{"compound": "O2 on a fluorinated bixbyite In2O3(111) slab with 3.4 F in bridging sites per nm²", "system": "non-dissociative adsorption, θ = 0.56 nm⁻²", "method": "r2SCAN+rVV10", "minimum nonbonded O(ads)···In(surf) distance [Å]": 2.87, "largest Δr(O–O) upon adsorption [Å]": 0.002}